* Ga₃B₄As₇ [Cm], neutral gallium antisite on the boron site (site 3 of 4), 42-atom supercell, elemental reference states: SevenNet-l3i5 (machine-learned potential) defect formation energy -0.48 eV
* cubic boron arsenide (110) [F4̄3m], d_slab = 11.8 Å: PBEsol mean distance to the closest neighbouring atom 2.041 angstrom, z_max − z_min of the slab's atomic positions 10.48 angstrom, minimum distance between any two atoms 2.000 angstrom
* Nb3MoCN2 [I4mm]: r2SCAN formation energy from the elements -0.77 eV per atom
* titanium molybdenum rhenium sulfide (TiMo₂ReS₈) [Pmm2], neutral titanium antisite on the molybdenum site (site 1 of 2), 24-atom supercell, elemental reference states: optB88-vdW (remark: doubtful: it includes the strain energy of another functional's geometry) defect formation energy -2.33 eV
* Al2AsSb [R3m], neutral As-on-Sb antisite, 28-atom cell, from the pure elements: revPBE+D3(BJ) (remark: doubtful: it includes the strain energy of another functional's geometry) defect formation energy -0.68 eV
* t-lanthanum niobate (001), d_slab = 8.8 Å: r2SCAN mean distance to the closest neighbouring atom 1.955 angstrom, z_max − z_min of the slab's atomic positions 7.537 angstrom, minimum distance between any two atoms 1.823 angstrom
* magnesium zinc oxide (MgZn₂O₃) [Imm2], (010) surface plane, d_slab = 9.7 Å: PBEsol surface energy per unit area 1.07 J/m2
* sodium lithium indium antimonide (Na₂Li₄InSb) [R3̄m], neutral antimony antisite on the lithium site (next to 3 In, 6 Li, 4 Na and 1 Sb), 32-atom supercell, elemental reference states: PBEsol (remark: doubtful) defect formation energy -0.31 eV